DFT results

Within ωB97M-V//ωB97X-D3(BJ), the gas-phase reaction Si(OCH3)3(CH2CH2CH3) + cyclo[OSiH2OSiH2OSiH2OSiH2] → Si(OCH3)2(CH2CH2CH3)(OSiH2OSiH2OSiH2OSiH2OCH3) (second reactant: a molecular model of a siloxane ring of four Si; surface modeled: silica) (remark: not checked against measurements) is found to have an enthalpy of reaction at 298 K of -39.7 kJ mol⁻¹, a free enthalpy of reaction ΔrG at 100 °C and 1 bar of 31.6 kJ mol⁻¹, a free enthalpy of reaction ΔrG at 200 °C and 1 bar of 51.6 kJ mol⁻¹, a free enthalpy of reaction ΔrG at 300 °C and 1 bar of 71.6 kJ mol⁻¹ and a free enthalpy of reaction ΔrG at 400 °C and 1 bar of 91.5 kJ mol⁻¹.
Within LDA + Kubo-Greenwood on PBEsol geometries, random substitution of iridium by fluorine in IrAl in Pm-3m (Ir-site fraction 6%, overall site fraction 2.8/100, no phonons, direction-averaged) (remark: not checked against measurements; spin-orbit coupling, which is left out, would probably raise it; many defects may have changed form on relaxing) is found to have a residual resistivity ρ0 of 57.8 μΩ cm and a residual resistivity per unit defect concentration of 20 μΩ cm per % of sites.